Simulation summary

| Formula | Case | Method | Remark | Energy of a triplet state above the singlet [eV] |
|---|---|---|---|---|
| 6-cation-layer free-standing (0001) slab of hexagonal wurtzite ZnO (P63mc) | 2×2 in-plane cell, positive termination decorated with F⁻ and negative termination with H⁺, 4 of each per 36 Å² | r2SCAN+rVV10 | not checked against measurements; unsure, as the film's gap is nearly or fully closed in r2SCAN+rVV10; rough | -0.2 |